Computed values

With r2SCAN+rVV10, we obtain for ZrCl4 adsorbed on bare ZrN(100) (coverage 0.73 per nm², intact) a shortest Cl_ads–Zr_surf bond distance of 2.63 angstrom, a shortest Zr_ads–N_surf bond distance of 2.15 angstrom and a largest Δd(Zr-Cl) on adsorption of 0.212 angstrom.